| formula | theory | remark | result |
|---|---|---|---|
| amorphous Ge44Se44Te12 | r2SCAN+rVV10 | a learned potential made the glass | harmonic vibrational heat capacity per unit mass at 100 K 0.217 kJ/(kg K); harmonic vibrational heat capacity per unit mass at 150 K 0.256 kJ/(kg K); harmonic vibrational heat capacity per unit mass at 200 K 0.275 kJ/(kg K); harmonic vibrational heat capacity per unit mass at 250 K 0.284 kJ/(kg K); harmonic vibrational heat capacity per unit mass at 300 K 0.290 kJ/(kg K); harmonic vibrational heat capacity per unit mass at 400 K 0.296 kJ/(kg K) |
| amorphous Zr36La26Si26Ti12 oxide | r2SCAN+rVV10 | a learned potential made the glass | harmonic vibrational heat capacity per unit mass at 500 K 0.557 kJ/(kg K); harmonic vibrational heat capacity per unit mass at 600 K 0.579 kJ/(kg K) |
| a-Ta₀.₇₄Hf₀.₂₆Ox | r2SCAN+rVV10 | a learned potential made the glass | harmonic vibrational heat capacity per unit mass at 100 K 0.125 kJ/(kg K); harmonic vibrational heat capacity per unit mass at 150 K 0.182 kJ/(kg K); harmonic vibrational heat capacity per unit mass at 200 K 0.227 kJ/(kg K); harmonic vibrational heat capacity per unit mass at 250 K 0.260 kJ/(kg K); harmonic vibrational heat capacity per unit mass at 300 K 0.286 kJ/(kg K); harmonic vibrational heat capacity per unit mass at 400 K 0.319 kJ/(kg K) |
| a-ZnMgGaOx (Zn:Mg:Ga = 80:11:9) | r2SCAN+rVV10 | a learned potential made the glass | harmonic vibrational heat capacity per unit mass at 500 K 0.597 kJ/(kg K); harmonic vibrational heat capacity per unit mass at 600 K 0.613 kJ/(kg K) |
| amorphous germanium-tellurium-selenium (50 at.% Ge, 20 at.% Te and 30 at.% Se) | r2SCAN+rVV10 | a learned potential made the glass | harmonic vibrational heat capacity per unit mass at 500 K 0.287 kJ/(kg K); harmonic vibrational heat capacity per unit mass at 600 K 0.288 kJ/(kg K) |
| amorphous silicon-boron-nitrogen (24 at.% Si, 67 at.% B and 9 at.% N, density 2.292 g/cm³) | r2SCAN+rVV10 | a learned potential made the glass | harmonic vibrational heat capacity per unit mass at 500 K 1.30 kJ/(kg K); harmonic vibrational heat capacity per unit mass at 600 K 1.39 kJ/(kg K) |
| a-AlNbOx (Al:Nb = 84:16) | r2SCAN+rVV10 | a learned potential made the glass | harmonic vibrational heat capacity per unit mass at 500 K 0.872 kJ/(kg K); harmonic vibrational heat capacity per unit mass at 600 K 0.916 kJ/(kg K) |
| amorphous aluminum magnesium oxynitride (Al₀.₅₃Mg₀.₄₇O₁.₁₃₇N₀.₀₈₆) | r2SCAN+rVV10 | a learned potential made the glass | harmonic vibrational heat capacity per unit mass at 100 K 0.252 kJ/(kg K); harmonic vibrational heat capacity per unit mass at 150 K 0.442 kJ/(kg K); harmonic vibrational heat capacity per unit mass at 200 K 0.605 kJ/(kg K); harmonic vibrational heat capacity per unit mass at 250 K 0.735 kJ/(kg K); harmonic vibrational heat capacity per unit mass at 300 K 0.834 kJ/(kg K); harmonic vibrational heat capacity per unit mass at 400 K 0.968 kJ/(kg K) |
| amorphous Hf31Ti27Zr27Y15 oxide | r2SCAN+rVV10 | a learned potential made the glass | harmonic vibrational heat capacity per unit mass at 100 K 0.159 kJ/(kg K); harmonic vibrational heat capacity per unit mass at 150 K 0.245 kJ/(kg K); harmonic vibrational heat capacity per unit mass at 200 K 0.314 kJ/(kg K); harmonic vibrational heat capacity per unit mass at 250 K 0.364 kJ/(kg K); harmonic vibrational heat capacity per unit mass at 300 K 0.401 kJ/(kg K); harmonic vibrational heat capacity per unit mass at 400 K 0.448 kJ/(kg K) |
| amorphous Co66Nb18Ta16 | r²SCAN | a learned potential made the glass | harmonic vibrational heat capacity per unit mass at 100 K 0.181 kJ/(kg K); harmonic vibrational heat capacity per unit mass at 150 K 0.232 kJ/(kg K); harmonic vibrational heat capacity per unit mass at 200 K 0.256 kJ/(kg K); harmonic vibrational heat capacity per unit mass at 250 K 0.269 kJ/(kg K); harmonic vibrational heat capacity per unit mass at 300 K 0.276 kJ/(kg K); harmonic vibrational heat capacity per unit mass at 400 K 0.284 kJ/(kg K) |
| a-Zn₀.₇₄Si₀.₁₄W₀.₁₂Ox | r2SCAN+rVV10 | a learned potential made the glass | harmonic vibrational heat capacity per unit mass at 100 K 0.217 kJ/(kg K); harmonic vibrational heat capacity per unit mass at 150 K 0.306 kJ/(kg K); harmonic vibrational heat capacity per unit mass at 200 K 0.374 kJ/(kg K); harmonic vibrational heat capacity per unit mass at 250 K 0.424 kJ/(kg K); harmonic vibrational heat capacity per unit mass at 300 K 0.463 kJ/(kg K); harmonic vibrational heat capacity per unit mass at 400 K 0.514 kJ/(kg K) |
| a-Sb–Te–Se (36 at.% Sb, 39 at.% Te and 25 at.% Se) | r2SCAN+rVV10 | a learned potential made the glass | harmonic vibrational heat capacity per unit mass at 100 K 0.181 kJ/(kg K); harmonic vibrational heat capacity per unit mass at 150 K 0.200 kJ/(kg K); harmonic vibrational heat capacity per unit mass at 200 K 0.208 kJ/(kg K); harmonic vibrational heat capacity per unit mass at 250 K 0.212 kJ/(kg K); harmonic vibrational heat capacity per unit mass at 300 K 0.215 kJ/(kg K); harmonic vibrational heat capacity per unit mass at 400 K 0.217 kJ/(kg K) |
| a-Ba₀.₃₇Zr₀.₃₂La₀.₃₁Ox | r2SCAN+rVV10 | a learned potential made the glass | harmonic vibrational heat capacity per unit mass at 100 K 0.183 kJ/(kg K); harmonic vibrational heat capacity per unit mass at 150 K 0.252 kJ/(kg K); harmonic vibrational heat capacity per unit mass at 200 K 0.300 kJ/(kg K); harmonic vibrational heat capacity per unit mass at 250 K 0.331 kJ/(kg K); harmonic vibrational heat capacity per unit mass at 300 K 0.353 kJ/(kg K); harmonic vibrational heat capacity per unit mass at 400 K 0.379 kJ/(kg K) |
| amorphous Ta52Ga26Ti22 oxide | r2SCAN+rVV10 | a learned potential made the glass | harmonic vibrational heat capacity per unit mass at 500 K 0.438 kJ/(kg K); harmonic vibrational heat capacity per unit mass at 600 K 0.454 kJ/(kg K) |
| amorphous Fe74P16Ti10 | r²SCAN | a learned potential made the glass | harmonic vibrational heat capacity per unit mass at 100 K 0.251 kJ/(kg K); harmonic vibrational heat capacity per unit mass at 150 K 0.346 kJ/(kg K); harmonic vibrational heat capacity per unit mass at 200 K 0.397 kJ/(kg K); harmonic vibrational heat capacity per unit mass at 250 K 0.426 kJ/(kg K); harmonic vibrational heat capacity per unit mass at 300 K 0.443 kJ/(kg K); harmonic vibrational heat capacity per unit mass at 400 K 0.462 kJ/(kg K) |
| a-Ge–As–Te–Se (28 at.% Ge, 31 at.% As, 16 at.% Te and 25 at.% Se) | r2SCAN+rVV10 | a learned potential made the glass | harmonic vibrational heat capacity per unit mass at 500 K 0.292 kJ/(kg K); harmonic vibrational heat capacity per unit mass at 600 K 0.294 kJ/(kg K) |
| a-La₀.₅₉Al₀.₃₁Hf₀.₁Ox | r2SCAN+rVV10 | a learned potential made the glass | harmonic vibrational heat capacity per unit mass at 500 K 0.432 kJ/(kg K); harmonic vibrational heat capacity per unit mass at 600 K 0.445 kJ/(kg K) |
| amorphous Al70Hf18Si12 oxynitride with 50% N | r2SCAN+rVV10 | a learned potential made the glass | harmonic vibrational heat capacity per unit mass at 500 K 0.651 kJ/(kg K); harmonic vibrational heat capacity per unit mass at 600 K 0.685 kJ/(kg K) |
| amorphous In20As8Te72 | r2SCAN+rVV10 | a learned potential made the glass | harmonic vibrational heat capacity per unit mass at 500 K 0.205 kJ/(kg K); harmonic vibrational heat capacity per unit mass at 600 K 0.205 kJ/(kg K) |
| a-Ge–Se–S (26 at.% Ge, 57 at.% Se and 17 at.% S) | r2SCAN+rVV10 | a learned potential made the glass | harmonic vibrational heat capacity per unit mass at 100 K 0.227 kJ/(kg K); harmonic vibrational heat capacity per unit mass at 150 K 0.279 kJ/(kg K); harmonic vibrational heat capacity per unit mass at 200 K 0.307 kJ/(kg K); harmonic vibrational heat capacity per unit mass at 250 K 0.324 kJ/(kg K); harmonic vibrational heat capacity per unit mass at 300 K 0.334 kJ/(kg K); harmonic vibrational heat capacity per unit mass at 400 K 0.344 kJ/(kg K) |
| amorphous Al69Ge14Si9B8 oxide | r2SCAN+rVV10 | a learned potential made the glass | harmonic vibrational heat capacity per unit mass at 500 K 0.923 kJ/(kg K); harmonic vibrational heat capacity per unit mass at 600 K 0.975 kJ/(kg K) |
| a-La₀.₆₄Mg₀.₂₉Si₀.₀₇Ox | r2SCAN+rVV10 | a learned potential made the glass | harmonic vibrational heat capacity per unit mass at 500 K 0.455 kJ/(kg K); harmonic vibrational heat capacity per unit mass at 600 K 0.466 kJ/(kg K) |
| amorphous silicon aluminum oxynitride (Si₀.₉Al₀.₁O₁.₄₁₈N₀.₃₅₅) | r2SCAN+rVV10 | a learned potential made the glass | harmonic vibrational heat capacity per unit mass at 100 K 0.229 kJ/(kg K); harmonic vibrational heat capacity per unit mass at 150 K 0.383 kJ/(kg K); harmonic vibrational heat capacity per unit mass at 200 K 0.517 kJ/(kg K); harmonic vibrational heat capacity per unit mass at 250 K 0.631 kJ/(kg K); harmonic vibrational heat capacity per unit mass at 300 K 0.727 kJ/(kg K); harmonic vibrational heat capacity per unit mass at 400 K 0.873 kJ/(kg K) |
| amorphous Fe–Ta–Si–B alloy (67 at.% Fe, 5 at.% Ta, 12 at.% Si and 16 at.% B) | r²SCAN | a learned potential made the glass | harmonic vibrational heat capacity per unit mass at 100 K 0.212 kJ/(kg K); harmonic vibrational heat capacity per unit mass at 150 K 0.302 kJ/(kg K); harmonic vibrational heat capacity per unit mass at 200 K 0.357 kJ/(kg K); harmonic vibrational heat capacity per unit mass at 250 K 0.391 kJ/(kg K); harmonic vibrational heat capacity per unit mass at 300 K 0.414 kJ/(kg K); harmonic vibrational heat capacity per unit mass at 400 K 0.440 kJ/(kg K) |
| a-Ge–Te–Se (44 at.% Ge, 18 at.% Te and 38 at.% Se) | r2SCAN+rVV10 | a learned potential made the glass | harmonic vibrational heat capacity per unit mass at 500 K 0.289 kJ/(kg K); harmonic vibrational heat capacity per unit mass at 600 K 0.290 kJ/(kg K) |
| amorphous Si56La36Al8 oxide | r2SCAN+rVV10 | a learned potential made the glass | harmonic vibrational heat capacity per unit mass at 100 K 0.205 kJ/(kg K); harmonic vibrational heat capacity per unit mass at 150 K 0.300 kJ/(kg K); harmonic vibrational heat capacity per unit mass at 200 K 0.376 kJ/(kg K); harmonic vibrational heat capacity per unit mass at 250 K 0.436 kJ/(kg K); harmonic vibrational heat capacity per unit mass at 300 K 0.485 kJ/(kg K); harmonic vibrational heat capacity per unit mass at 400 K 0.555 kJ/(kg K) |
| amorphous Fe–Co–Ni–B alloy (62 at.% Fe, 14 at.% Co, 7 at.% Ni and 17 at.% B) | r²SCAN | a learned potential made the glass | harmonic vibrational heat capacity per unit mass at 100 K 0.233 kJ/(kg K); harmonic vibrational heat capacity per unit mass at 150 K 0.330 kJ/(kg K); harmonic vibrational heat capacity per unit mass at 200 K 0.386 kJ/(kg K); harmonic vibrational heat capacity per unit mass at 250 K 0.421 kJ/(kg K); harmonic vibrational heat capacity per unit mass at 300 K 0.443 kJ/(kg K); harmonic vibrational heat capacity per unit mass at 400 K 0.468 kJ/(kg K) |
| a-Si₀.₅₁Ba₀.₃₁Ge₀.₁₁B₀.₀₇Ox | r2SCAN+rVV10 | a learned potential made the glass | harmonic vibrational heat capacity per unit mass at 100 K 0.223 kJ/(kg K); harmonic vibrational heat capacity per unit mass at 150 K 0.311 kJ/(kg K); harmonic vibrational heat capacity per unit mass at 200 K 0.380 kJ/(kg K); harmonic vibrational heat capacity per unit mass at 250 K 0.436 kJ/(kg K); harmonic vibrational heat capacity per unit mass at 300 K 0.482 kJ/(kg K); harmonic vibrational heat capacity per unit mass at 400 K 0.550 kJ/(kg K) |
| amorphous niobium-oxygen (28.6 at.% Nb and 71.4 at.% O) | r2SCAN+rVV10 | a learned potential made the glass; the cells have voids | harmonic vibrational heat capacity per unit mass at 100 K 0.204 kJ/(kg K); harmonic vibrational heat capacity per unit mass at 150 K 0.306 kJ/(kg K); harmonic vibrational heat capacity per unit mass at 200 K 0.384 kJ/(kg K); harmonic vibrational heat capacity per unit mass at 250 K 0.443 kJ/(kg K); harmonic vibrational heat capacity per unit mass at 300 K 0.487 kJ/(kg K); harmonic vibrational heat capacity per unit mass at 400 K 0.544 kJ/(kg K) |
| a-SiMgOx (Si:Mg = 80:20) | r2SCAN+rVV10 | a learned potential made the glass | harmonic vibrational heat capacity per unit mass at 100 K 0.268 kJ/(kg K); harmonic vibrational heat capacity per unit mass at 150 K 0.427 kJ/(kg K); harmonic vibrational heat capacity per unit mass at 200 K 0.559 kJ/(kg K); harmonic vibrational heat capacity per unit mass at 250 K 0.668 kJ/(kg K); harmonic vibrational heat capacity per unit mass at 300 K 0.759 kJ/(kg K); harmonic vibrational heat capacity per unit mass at 400 K 0.896 kJ/(kg K) |
| a-Si₀.₅₈Al₀.₃₃Ti₀.₀₉Ox | r2SCAN+rVV10 | a learned potential made the glass | harmonic vibrational heat capacity per unit mass at 500 K 0.965 kJ/(kg K); harmonic vibrational heat capacity per unit mass at 600 K 1.02 kJ/(kg K) |
| amorphous Ge32Sb29Te29Se10 | r2SCAN+rVV10 | a learned potential made the glass | harmonic vibrational heat capacity per unit mass at 500 K 0.238 kJ/(kg K); harmonic vibrational heat capacity per unit mass at 600 K 0.239 kJ/(kg K) |